DFT results

Boltzmann equation in the hybrid HSE06, with S's mass set to 79 predicts that 8H-zinc sulfide (space group P6₃mc, No. 186) (temperature: 300, grain: 20, mass of: S, mass: 79.0) has a relative coherence contribution to the lattice thermal conductivity at room temperature (BTE, HSE06, mass of one element modified) of 2.19 %, a HSE06-BTE ratio of four-phonon to total scattering for heat-conducting modes at room temperature, with the mass of one atomic species altered of 13.7 %, a Λ_50% of κ_L accumulation (300 K, BTE, HSE06, one element's mass changed) of 93.3 nm, a κ_lat(300 K) along the a axis from the BTE with HSE06 force constants and mass substitution on one element of 20.93 W m-1 K-1, a κ_ph,b (300 K, HSE06 BTE, modified mass for one atomic species) of 20.93 W m-1 K-1 and a c-axis κ_L at room temperature (HSE06, phonon BTE, one element's mass modified) of 15.88 W m-1 K-1.